Computed values

Task: estimate the r2SCAN+rVV10 result for the (101) surface of FeCu2Al4 (space group I4/mmm) (3.8 Å film).
Answer: density of electronic states g(E) within roughly 0.2 eV on either side of the Fermi level 0.495 states/eV per atom